Computed values

Calculations on Sn2ZrGe3Se12 (P1) with TPSSh yield a calculated smallest direct gap of 1.951 eV. Calculations on Nb$_{3}$Mn$_{8}$Zn (P3m1, No. 156) with PET-OMat-S (machine-learned potential) yield a shear modulus (Hill average) of 62.30 GPa, a Young's modulus (Hill average) of 168.5 GPa, an elastic constant C11 of 279.1 GPa, an elastic constant C12 of 160.7 GPa, an elastic constant C13 of 141.7 GPa and an elastic constant C33 of 267.8 GPa. Calculations on SnPtSe4 (Imma) with DFT (PBEsol) yield a formation energy of -0.38 eV per atom. With DFT (PBEsol), we obtain for BaSrAu$_{4}$Sn$_{4}$ (P4mm, No. 99) (remark: doubtful: the k-mesh, or the interpolation on it, may be too coarse) a density of states within about 0.2 eV of the Fermi level of 0.459 states/eV per atom.